Task: estimate the r²SCAN result for missing O atom near the interface of amorphous ZrO2 with amorphous Al2O3 (at a depth of 3.1 Å in amorphous Al2O3 from interface 2, 3-fold coordinated by Al) (remark: one site in one model; the defect moves or rebonds away from this site; not converged with the cell's size; a lower structure may be missing; the same calculation in HSE06 missed its lab check).
Answer: thermodynamic transition level ε(+2/0) relative to the valence band maximum of amorphous ZrO2 3.54 eV